DFT results

When RhRu3 [Imm2] is calculated with DFT (PBE), the mean interatomic distance between rhodium and its 12 nearest neighbouring atoms is 2.696 angstrom.
When RuRh3 [Imm2] is calculated with DFT (PBE), the mean interatomic distance between rhodium and its 12 nearest neighbouring atoms is 2.706 angstrom.
We ran DFT (PBEsol) on Al2Cu2RhNi3 [Fmm2] and found that its mean interatomic distance between rhodium and its 12 nearest neighbouring atoms is 2.563 angstrom.
We ran DFT (PBEsol) on CoRh3Ag2Cu2 [P1] and found that its mean interatomic distance between rhodium and its 12 nearest neighbouring atoms is 2.678 angstrom.